Calculated properties

We ran rev-vdW-DF2 on neutral interstitial gallium (Ga(i)) in YRh2GaSi [P4/nmm, no. 129] (30-atom cell) and found that its D(E) averaged from about 0.4 eV below to about 0.4 eV above E_F is 0.416 states/eV per atom.
We ran DFT (LDA) on a neutral Fe-on-Ga antisite in Fe2NiGa [P4/mmm] (32-atom cell) and found that its D(E) averaged from about 0.4 eV below to about 0.4 eV above E_F is 0.917 states/eV per atom, its DOS spin polarization near E_F is -34.10 %, its net spin magnetization integrated over the cell is 41.34 μ_B and its largest local magnetic moment (spin contribution) is 2.413 μ_B.
When Co3Ga2Ge2 [Immm, no. 71] is calculated with N12, the D(E) averaged from about 0.4 eV below to about 0.4 eV above E_F is 0.581 states/eV per atom.
We ran rVV10 on the neutral tellurium vacancy (VTe) (next to 3 Mo) in SnMoTe4 [P-6m2, no. 187] (24-atom cell) and found that its D(E) averaged from about 0.4 eV below to about 0.4 eV above E_F is 0.616 states/eV per atom.